## CdS (P6₃mc, No. 186), temp. 300 K
r²SCAN+rVV10 results
lattice thermal conductivity (a): 9.2 W/(m K)
lattice thermal conductivity (b): 9.2 W/(m K)
lattice thermal conductivity (c): 9.4 W/(m K)
observed: CdS (greenockite, P63mc): thermal conductivity = 14 W/(m K) (in the basal plane); CdS (phase not stated): thermal conductivity = 0.2 W/(cm K) (along c, 300 K, lattice part)